First-principles data

- NbAl in Cmmm: r²SCAN net magnetization 0.00 μ_B/atom